DFT results

[DD-PBE0 on HSE06 geometries] silicon-I, complex of Ni in an interstitial position and a substitutional Zn atom, charge 0, spin 1, about C3v symmetry, nucleus: Si with 4 Si at 2.36 to 2.37 Å, 2.97 Å from the atom with the most spin, mean of 3 alike (remark: the ground state is unsure): site spin magnetisation (Voronoi-cell integration) = 0.013 electrons
[r2SCAN on HSE06 geometries] A-type lanthanum oxide, complex of a La monovacancy and a F dopant on an O site, charge -3, spin 1/2, on the O site with 4 La at a mean 2.39 Å, about Cs symmetry, nucleus: La with 7 O at 2.37 to 2.80 Å, 3.86 Å from the atom with the most spin: site spin magnetisation (Voronoi-cell integration) = 0.077 electrons
[PBEsol on HSE06 geometries] rutile tin dioxide, complex of a Sb dopant on a Sn site and an In dopant on a Sn site, charge +1, spin 1/2, about Cs symmetry, nucleus: Sn with 6 O at 2.07 to 2.08 Å, 3.7 Å from the atom with the most spin: site spin magnetisation (Voronoi-cell integration) = -0.001 electrons
[r2SCAN on HSE06 geometries] ferroelectric orthorhombic hafnium oxide, complex of a Sc dopant on a Hf site and a N dopant on an O site, charge +3, spin 1/2, on the O site with 3 Hf at a mean 2.10 Å, about C1 symmetry, nucleus: Hf with 7 O at 2.08 to 2.30 Å, 3.05 Å from the atom with the most spin (remark: the electron may be partly the host's own): site spin magnetisation (Voronoi-cell integration) = 0.010 electrons
[r2SCAN on HSE06 geometries] ordered Hf0.5Zr0.5O2 (#7), complex of a Mg dopant on a Hf site and a C dopant on an O site, polar orthorhombic phase, Hf and Zr in alternate (001) planes, charge +1, spin 1/2, on the O site with 2 Hf and 1 Zr at a mean 2.11 Å, about C1 symmetry, nucleus: C with 2 O at 1.38 to 1.41 Å, 1 Mg at 2.23 Å and 1 Hf at 2.26 Å, part of the defect and with the most spin (remark: this charge is never the stable one): site spin magnetisation (Voronoi-cell integration) = 0.561 electrons
[r2SCAN on HSE06 geometries] 3C-SiC (F-43m), Ni on Si's site, 3C polytype, charge +1, spin 1/2, about C3v symmetry, nucleus: C with 4 Si at 1.89 Å, 4.78 Å from the atom with the most spin, mean of 3 alike: site spin magnetisation (Voronoi-cell integration) = 0.011 electrons
[r2SCAN on HSE06 geometries] wurtzite gallium nitride (#186), complex of a Ge dopant on a Ga site and a Fe dopant on a Ga site, charge +1, spin 5/2, about Cs symmetry, nucleus: Fe with 4 N at 1.95 to 2.01 Å, part of the defect and with the most spin: site spin magnetisation (Voronoi-cell integration) = 3.996 electrons
[r2SCAN on HSE06 geometries] cubic gallium arsenide, Pt in an interstitial position, charge +1, spin 1/2, about C1 symmetry, nucleus: As with 4 Ga at 2.45 to 2.46 Å, 3.77 Å from the atom with the most spin: site spin magnetisation (Voronoi-cell integration) = 0.017 electrons